Simulation summary

Sn$_2$BiSb$_3$Te$_8$ (Cm), Te$_\text{i}$ (q = 0) defect, 42-atom cell, from the pure elements; BEEF-vdW (remark: doubtful: it includes the strain energy of another functional's geometry); defect formation enthalpy ΔH$_f$ 1.96 eV
ordered CdS$_{0.875}$Se$_{0.125}$ (Pmm2), V$_\text{Cd}$ (q = 0) defect (site 1 of 6), 32-atom cell, from the pure elements; vdW-DF3-opt2 (remark: doubtful: it includes the strain energy of another functional's geometry); defect formation enthalpy ΔH$_f$ 3.68 eV
Rb2Pt3S4 (Fmmm), neutral H interstitial, 36-atom cell, from the pure elements; OFR2 (remark: doubtful: it includes the strain energy of another functional's geometry); defect formation enthalpy ΔH$_f$ 1.41 eV
ordered Cd$_{0.5}$Hg$_{0.5}$S (I$\bar{4}$2d), Cd$_\text{Hg}$ (q = 0) defect, 32-atom cell, from the pure elements; vdW-DF2 (remark: doubtful: it includes the strain energy of another functional's geometry); defect formation enthalpy ΔH$_f$ -1.56 eV